Calculated properties

Within r2SCAN shifted to the HSE06 gap, Ra2LaCu2TaO8 in P4/mmm is found to have a refractive index at 589 nm (across c) of 2.53 and a refractive index at 589 nm (along c) of 2.10.

Within r2SCAN meta-GGA, Fe3Rh4Ir2 in C2/m is found to have a nearest neighbours (Fe–Rh) of 2.62 Å and a nearest neighbours (Fe–Ir) of 2.63 Å.

Mn4AuGeN2 in P-6m2 was studied in r2SCAN meta-GGA, where its plasma frequency equals 2.53 eV, its rms Fermi velocity equals 3.29 ×10⁵ m/s, its resistivity times mean free path equals 29.5 ×10⁻¹⁶ Ω m², its lowest plasma frequency equals 1.67 eV, its highest plasma frequency equals 2.87 eV and its resistivity times mean free path along best axis equals 23.2 ×10⁻¹⁶ Ω m².

NaFeI4 in I-4 was studied in r2SCAN+U+rVV10, where its calculated least direct gap equals 1.71 eV and its calculated band gap with spin-orbit coupling equals 1.50 eV.

Within r2SCAN meta-GGA, Rb2U3RuO12 in R-3m is found to have a volume of 17.8 Å³ per atom.

NaCuCrTe3 in P21/m was studied in r2SCAN+rVV10, where its calculated band gap with spin-orbit coupling equals 0.00 eV.

Ag3Au2Zn8 in R-3m was studied in r2SCAN meta-GGA, where its resistivity times mean free path along worst axis equals 15.1 ×10⁻¹⁶ Ω m².

Within r2SCAN meta-GGA, Gd2Mn3Cu9P7 in P-6 is found to have a resistivity times mean free path along worst axis of 192 ×10⁻¹⁶ Ω m² and a spin polarisation of current of 21 %.

Within r2SCAN meta-GGA, Ti5InGa2 in I4/mcm is found to have a largest spin moment within a sphere of 0.77 μB, a mean spin splitting in the top 1 eV of filled states of 0.054 eV, a mean spin splitting in the bottom 1 eV of empty states of 0.079 eV, a largest spin polarisation of a current of 16 % and a best other order less best altermagnet of 5.2 meV per magnetic atom.

Sc2BiSe in R-3m was studied in r2SCAN meta-GGA, where its elastic constant (C11) equals 125 GPa, its elastic constant (C12) equals 36.6 GPa, its elastic constant (C13) equals 54.3 GPa, its elastic constant (C33) equals 121 GPa, its elastic constant (C44) equals 59.2 GPa and its elastic constant (C14) equals 17.2 GPa.

CuNiFeF6 in P42nm was studied in r2SCAN+U, where its site moments (Cu) equals 0.68 μB, its site moments (Ni) equals -1.73 μB and its site moments (Fe) equals 3.56 μB.

Within r2SCAN meta-GGA, Ru2Rh9Pt in P4/mmm (remark: metallic, and in good metals electrons carry most of the heat) is found to have a bulk over shear modulus of 1.74, a longitudinal sound speed of 6.22 km/s, a transverse sound speed of 3.55 km/s, a mean sound speed of 3.94 km/s, a Debye temperature of 489 K and a minimum lattice thermal conductivity of 1.3 W/(m K).